Calculated properties

ordered Hf0.5Zr0.5O2 (Pc), complex formed by substitutional C on the O site and substitutional Ga on the Hf site, polar orthorhombic phase, Hf and Zr in alternate (001) planes, charge 0, spin 1/2, on the O site with 2 Hf and 1 Zr at a mean 2.11 Å, about C1 symmetry, nucleus: Zr with 7 O at 2.08 to 2.24 Å, 3.1 Å from the atom with the most spin
functional: PBEsol on HSE06 geometries
remark: this charge is never the stable one; the isotropic part is numerically unsure by about 3 MHz; the isotropic part lacks core polarization
isotropic component of the ⁹¹Zr hyperfine tensor: -16.7 MHz